{"compound": "bilayer of SnSSe (Se-Sn-S from the bottom) on GaSe sliding from AbbA BaC to AbbA CbA stacking", "system": "registry given bottom first, anions in caps, strained to a shared lattice constant a", "method": "r2SCAN+rVV10", "remark": "not checked against measurements", "lattice constant [Å]": 3.744, "biaxial strain Δa/a0 of the GaSe sheet [%]": -0.19, "biaxial strain of the SnSSe (Se-Sn-S from the bottom) layer [%]": 0.21, "magnitude of the vacuum-level difference across a freestanding SnSSe layer on this lattice [V]": 0.302, "change in the electrostatic potential jump, upper minus lower vacuum [mV]": 24.0, "out-of-plane 2D switchable polarisation (magnitude of ΔPz/2) [pC/m]": 0.106}
{"compound": "bilayer of PtSSe (Se-Pt-S from the bottom) on PtSSe (S-Pt-Se from the bottom) sliding from AbC AcB to AbC BaC stacking", "system": "registry given bottom first, anions in caps", "method": "optB86b-vdW", "remark": "not checked against measurements", "a (fixed at the monolayer value) [Å]": 3.625, "change in the electrostatic potential jump, upper minus lower vacuum [mV]": -165.4, "out-of-plane 2D switchable polarisation (magnitude of ΔPz/2) [pC/m]": 0.732, "2D elastic stiffness c11 (single layer) [N/m]": 77.1, "2D elastic stiffness c12 (single layer) [N/m]": 21.2}